First-principles data

Q: What does DFT-PBE give for Hf3TiNb2N6 (No. 12) (-1.5% strain applied along the [001] axis)?
A: The atomic volume is 11.0 Å^3/atom.